Bi3CuO6 in P2/m, No. 10 by DFT-r2SCAN → ν of the strongest IR band 449 cm⁻¹, intensity of the strongest infrared line 1432 km/mol, combined IR intensity of all vibrational modes 8726 km/mol, highest polar LO phonon frequency 616 cm⁻¹
BaCdAs2O7 in P-1, No. 2 by DFT-r2SCAN → ν of the strongest IR band 777 cm⁻¹, intensity of the strongest infrared line 764 km/mol, combined IR intensity of all vibrational modes 5516 km/mol, highest polar LO phonon frequency 929 cm⁻¹
Ba2ZnF6 in I4/mmm, No. 139 by DFT-r2SCAN → ν of the strongest IR band 168 cm⁻¹, intensity of the strongest infrared line 772 km/mol, combined IR intensity of all vibrational modes 2045 km/mol, highest polar LO phonon frequency 502 cm⁻¹
KLi6IrO6 in R-3m, No. 166 by r²SCAN and HSE06 → ν of the strongest IR band 489 cm⁻¹, intensity of the strongest infrared line 5275 km/mol, combined IR intensity of all vibrational modes 8496 km/mol, highest polar LO phonon frequency 727 cm⁻¹
MnAlSi in I4mm, No. 107 by DFT-r2SCAN → ν of the strongest IR band 314 cm⁻¹, intensity of the strongest infrared line 3101 km/mol, combined IR intensity of all vibrational modes 4726 km/mol, highest polar LO phonon frequency 512 cm⁻¹
ZnCo(PO4)(OH) in P-1 by r²SCAN+U and HSE06 → ν of the strongest IR band 3590 cm⁻¹, intensity of the strongest infrared line 882 km/mol, combined IR intensity of all vibrational modes 5829 km/mol, highest polar LO phonon frequency 3612 cm⁻¹
LiVO2(TeO3) in P212121, No. 19 by DFT-r2SCAN → ν of the strongest IR band 718 cm⁻¹, intensity of the strongest infrared line 1172 km/mol, combined IR intensity of all vibrational modes 7681 km/mol, highest polar LO phonon frequency 962 cm⁻¹
NaLi2AsO4 in Pmn21 by DFT-r2SCAN → ν of the strongest IR band 823 cm⁻¹, intensity of the strongest infrared line 466 km/mol, combined IR intensity of all vibrational modes 3320 km/mol, highest polar LO phonon frequency 898 cm⁻¹
minium (Pb3O4) by DFT-r2SCAN → ν of the strongest IR band 351 cm⁻¹, intensity of the strongest infrared line 1352 km/mol, combined IR intensity of all vibrational modes 5468 km/mol, highest polar LO phonon frequency 554 cm⁻¹
double perovskite Ba2ZnMoO6 by DFT-r2SCAN → ν of the strongest IR band 146 cm⁻¹, intensity of the strongest infrared line 4736 km/mol, combined IR intensity of all vibrational modes 11722 km/mol, highest polar LO phonon frequency 699 cm⁻¹
wolframite-type ScTaO4 in P2/c by DFT-r2SCAN → ν of the strongest IR band 290 cm⁻¹, intensity of the strongest infrared line 1257 km/mol, combined IR intensity of all vibrational modes 8178 km/mol, highest polar LO phonon frequency 835 cm⁻¹
Y2ZrS5 in Pnma, No. 62 by DFT-r2SCAN → ν of the strongest IR band 217 cm⁻¹, intensity of the strongest infrared line 940 km/mol, combined IR intensity of all vibrational modes 4650 km/mol, highest polar LO phonon frequency 368 cm⁻¹
Ba3Sc2O5Te in P4/mmm, No. 123 by DFT-r2SCAN → ν of the strongest IR band 277 cm⁻¹, intensity of the strongest infrared line 4909 km/mol, combined IR intensity of all vibrational modes 10359 km/mol, highest polar LO phonon frequency 788 cm⁻¹
YZnInTe3 in Pnma, No. 62 by r²SCAN+rVV10 and r²SCAN → ν of the strongest IR band 129 cm⁻¹, intensity of the strongest infrared line 409 km/mol, combined IR intensity of all vibrational modes 1344 km/mol, highest polar LO phonon frequency 207 cm⁻¹
pyrite-type CdSe2 by r²SCAN+rVV10 and r²SCAN → ν of the strongest IR band 117 cm⁻¹, intensity of the strongest infrared line 199 km/mol, combined IR intensity of all vibrational modes 396 km/mol, highest polar LO phonon frequency 169 cm⁻¹
Ca2TaWN5 in Cmc21 by DFT-r2SCAN → ν of the strongest IR band 744 cm⁻¹, intensity of the strongest infrared line 2080 km/mol, combined IR intensity of all vibrational modes 13860 km/mol, highest polar LO phonon frequency 939 cm⁻¹